Computed values

1 µm of GaAs, doped to 2e15 cm⁻³
functional: VASP (mBJ)
remark: an upper limit
log₁₀ of the tunnelling current density Jt at the breakdown voltage: -20 A/cm²

1.6-µm-thick GeSi layer doped at 1 × 10¹⁵ cm⁻³
functional: VASP (mBJ)
remark: an upper limit
log₁₀ of the tunnelling current density Jt at the breakdown voltage: -20 A/cm²

2H-SiC film 8 microns thick doped at 3 x 10^16 cm^-3
functional: VASP (PBE)
remark: an upper limit
log₁₀ of the tunnelling current density Jt at the breakdown voltage: -20 A/cm²

1.13-µm-thick Ga₂AsP layer doped at 1 × 10¹⁵ cm⁻³
functional: VASP (mBJ)
remark: an upper limit
log₁₀ of the tunnelling current density Jt at the breakdown voltage: -20 A/cm²

2H-C layer 10 µm thick doped at 5×10¹⁵ cm⁻³
functional: VASP (mBJ)
remark: an upper limit
log₁₀ of the tunnelling current density Jt at the breakdown voltage: -20 A/cm²

0.5 um In₄AsP₃ (dopant conc. 5E+16 cm-3)
functional: band-to-band tunnelling in the simulated diode, from HSE06-matched PBE bands
log₁₀ of the tunnelling current density Jt at the breakdown voltage: -2.60 A/cm²

1.15-µm-thick Al₃GaAs₃P layer doped at 1 × 10¹⁵ cm⁻³
functional: VASP (PBE)
remark: an upper limit
log₁₀ of the tunnelling current density Jt at the breakdown voltage: -20 A/cm²

20-micron zincblende BP film with a doping level of 5 x 10^15 cm^-3
functional: Quantum ESPRESSO (PBE)
remark: an upper limit
log₁₀ of the tunnelling current density Jt at the breakdown voltage: -20 A/cm²

0.7-µm-thick AlAs layer doped at 5 × 10¹⁵ cm⁻³
functional: VASP (mBJ)
remark: an upper limit
log₁₀ of the tunnelling current density Jt at the breakdown voltage: -20 A/cm²

4 µm, 2 × 10¹⁵ cm⁻³ doped 4H-Al₃GaN₄ epilayer
functional: Band-to-band tunnelling model with HSE06 gap and PBE momentum matrix elements
log₁₀ of the tunnelling current density Jt at the breakdown voltage: -12.4 A/cm²

1 µm of GaP, doped to 3e16 cm⁻³
functional: VASP (PBE)
remark: an upper limit
log₁₀ of the tunnelling current density Jt at the breakdown voltage: -20 A/cm²

1.4 um Al₂GaInP₄ (dopant conc. 3E+16 cm-3)
functional: VASP (mBJ)
remark: an upper limit
log₁₀ of the tunnelling current density Jt at the breakdown voltage: -20 A/cm²